Calculated properties

Calculations on Mn2GaAl in P4/mmm with r²SCAN yield a volume per atom of 14.0 Å³/atom. With r²SCAN+U+rVV10, we obtain for Rb2VCl5 in Fmm2 a volume per atom of 30.5 Å³/atom.